Crystal & Symmetry & Functional & Mean spin polarisation of a current that phonons alone scatter [%] & Largest spin polarisation along any direction of a current that phonons alone scatter [%] & Size of the mean spin polarisation of a current that phonons alone scatter [%] & Phonon-limited resistivity at 300 K along the best direction [μΩ cm] \\
\hline
Fe8Ga & I4/mmm & DFT (PBEsol) & 83 & 85 & 83 & 19.45 \\